Calculated properties

DFT (LDA) predicts that AlCo in R$\bar{3}$m, rhombohedral (+0.5% biaxial strain parallel to (0001)) has a net magnetic moment μ of 0.6 μB/atom.
revPBE gives S$_{7}$SeSn$_{2}$V$_{2}$ in Cm, monoclinic (ferromagnetically ordered) a net magnetic moment μ of 0.2 μB/atom.
DFT (r2SCAN) gives CrGeO$_{6}$Sr$_{2}$ in Fm$\bar{3}$m, cubic (at the lattice parameters of Sr$_{2}$CrSnO$_{6}$) a net magnetic moment μ of 0.2 μB/atom.
AM05 gives InMnPt in P6$_{3}$/mmc, hexagonal a net magnetic moment μ of 1.3 μB/atom.
rev-vdW-DF2 gives Br$_{3}$Ni in R$\bar{3}$, rhombohedral a net magnetic moment μ of 0.2 μB/atom.
DFT (PBEsol) gives CoMnNi in P3m1, trigonal (+3% biaxial strain parallel to (0001)) a net magnetic moment μ of 0.4 μB/atom.
DFT (PBEsol) predicts that MnOTe in Imm2, orthorhombic (+2% biaxial strain parallel to (001)) has a net magnetic moment μ of 0.0 μB/atom.
DFT (PBE) gives Co$_{3}$Fe$_{4}$Ni in Im$\bar{3}$m, cubic a net magnetic moment μ of 2.1 μB/atom.
LDA+U gives FeO$_{3}$Sb in R3c, rhombohedral (+1% (0001) biaxial strain, out-of-plane dimension fixed) a net magnetic moment μ of 0.0 μB/atom.
DFT (PBEsol) gives CdMn$_{2}$PtSb$_{2}$ in Pm, monoclinic a net magnetic moment μ of 0.0 μB/atom.
hybrid DFT (HSE06) gives InO$_{3}$V in Pnma, orthorhombic (at the lattice parameters of InCrO$_{3}$) a net magnetic moment μ of 0.4 μB/atom.
DFT (PBEsol) predicts that CrMgO$_{3}$ in Pm$\bar{3}$m, cubic has a net magnetic moment μ of 0.3 μB/atom.